When the reaction C2H4(g) → C2H4* (addition to dangling bonds; one C atom bonds to each site) at the two atoms of one dimer (bare Ge and bare Ge) on Ge(001)-(2×1):Cl surface, apart from the reacting sites (2.56 nm² surface cell) is calculated with rev-vdW-DF2//r2SCAN+rVV10 (remark: r2SCAN+rVV10 missed its lab check on barriers), the E_a from the adsorbed state is 0.32 eV, the transition state energy with respect to the isolated reactants is -0.64 eV and the reverse activation energy is 0.68 eV.

When the ligand transfer F* + Si(CH3)3(NMe2) → NMe2* + SiF(CH3)3, which hands NMe2 to a top Al atom (originally bonded to 2 O and 2 F) on fluorinated α-phase Al2O3(0001) with 10.2 F per square nanometre (1.37 nm² surface cell) is calculated with RPBE//r2SCAN+rVV10 (remark: r2SCAN+rVV10 missed its lab check on barriers; the starting site has a lower form), the E_a from the adsorbed state is 1.20 eV, the TS energy relative to separated reactants is 1.40 eV, the activation energy of the reverse reaction, measured from the adsorbed products is 0.24 eV and the effective activation energy E_a,eff (largest uphill climb from any state to a later one, desorption included) is 1.40 eV.

We ran HSE06-D3(BJ)//r2SCAN+rVV10 on the reaction O-Zr(NMe2)3* + H2S → O-Zr(NMe2)2(SH)* + HNMe2 (co-reactant's ligand exchange; following O-H* + Zr(NMe2)4 → O-Zr(NMe2)3* + HNMe2; the grafted Zr is bonded to one O and one OH of the surface) on (101) surface of α-cristobalite SiO2 with 4.9 Q³ silanols per nm² (1.63 nm² supercell) (remark: r2SCAN+rVV10 missed its lab check on barriers; the starting surface has a lower form) and found that its activation energy E_a measured from the adsorbed state is 0.28 eV, its E_TS relative to the separated reactants is -0.24 eV, its reverse barrier height measured from the adsorbed product state is 0.87 eV and its maximum rise in energy from any state to a later one on the full reaction and desorption profile is 0.92 eV.

We ran r2SCAN+rVV10 on the reaction N-H* + SiHCl3 → N-SiHCl2* + HCl (first ligand exchange) on β-Si3N4(0001) surface with 6.0 NH2/nm² and 6.0 NH/nm² (1.50 nm² surface cell) (remark: this method missed its lab check on barriers; a lower path may exist) and found that its E_a from the adsorbed state is 0.38 eV and its maximum uphill energy along the full pathway through desorption, from any state to any later one is 0.63 eV.

We ran rev-vdW-DF2//r2SCAN+rVV10 on the reaction SbH* → Sb* + H* (decomposition of an adsorbed fragment; the group's H moves to a surface Ge atom that is bonded to its site) bridging neighbouring atoms of two dimers in one row (Si and Si) on otherwise clean Si0.5Ge0.5(001)-2×1, strained to the lattice of Si (−2.0%) (2.36 nm² cell) (remark: r2SCAN+rVV10 missed its lab check on barriers; one random arrangement of the alloy; the reference surface relaxed to a lower form) and found that its forward activation energy is 0.58 eV and its reverse activation energy is 0.54 eV.

When the reaction O-H* + LaCp3 → O-La(C5H5)2* + CpH (first ligand exchange) on hydroxyl-covered (0001) face of hexagonal La2O3 with an areal density of 10.0 OH nm⁻² (1.20 nm² surface cell) is calculated with r2SCAN+rVV10 (remark: this method missed its lab check on barriers; a barrierless path may exist; a higher saddle may lie on the way), the E_a from the adsorbed state is 0.69 eV, the transition state energy with respect to the isolated reactants is -1.39 eV, the reverse reaction barrier relative to the adsorbed product state is 0.17 eV and the maximum uphill energy along the full pathway through desorption, from any state to any later one is 1.19 eV.

We ran HSE06-D3(BJ)//r2SCAN+rVV10 on the ligand transfer F* + SiH4 → H* + SiH3F, which hands H to a top Hf atom (originally bonded to 5 F and 3 O) on m-HfO2(-111) fluorinated to 18.3 F per nm² (1.31 nm² surface cell) (remark: r2SCAN+rVV10 missed its lab check on barriers; the starting site has a lower form; the surface is metastable, as it has a lower form) and found that its E_a from the adsorbed state is 1.07 eV, its TS energy relative to separated reactants is 0.72 eV and its activation energy of the reverse reaction, measured from the adsorbed products is 0.06 eV.

We ran r2SCAN+rVV10 on the reaction Si-H* + SiMe3(NHSiMe3) → Si-NHSiMe3* + SiHMe3 (ligand's swap with surface hydrogen) on Si(100)-(2×1), with one H on each dimer atom (1.18 nm² cell) (remark: not checked against measurements) and found that its activation energy E_a measured from the adsorbed state is 1.97 eV, its E_TS relative to the separated reactants is 1.47 eV, its reverse barrier height measured from the adsorbed product state is 1.87 eV and its maximum rise in energy from any state to a later one on the full reaction and desorption profile is 1.97 eV.

When the reaction CH3* + H* → CH4(g) (recombinative desorption) at two bonded surface atoms (Ga-CH3 and N-H) on otherwise bare GaN(10-10) with its in-plane lattice constants changed by −1.5% (1.28 nm² surface cell) is calculated with RPBE//r2SCAN+rVV10 (remark: r2SCAN+rVV10 missed its lab check on barriers), the forward activation energy is 2.39 eV and the reverse reaction barrier relative to the adsorbed product state is 1.15 eV.

We ran rev-vdW-DF2//r2SCAN+rVV10 on the reaction O-H* + Ta(NMe2)5 → O-Ta(NMe2)4* + HNMe2 (first ligand exchange) on hydroxylated monoclinic ZrO2(-111), with 2.3 terminal OH, 2.3 bridging OH and 2.3 H2O per nm² (1.33 nm² cell) (remark: r2SCAN+rVV10 missed its lab check on barriers) and found that its E_a from the adsorbed state is 0.26 eV, its transition state energy with respect to the isolated reactants is -0.49 eV and its reverse reaction barrier relative to the adsorbed product state is 0.52 eV.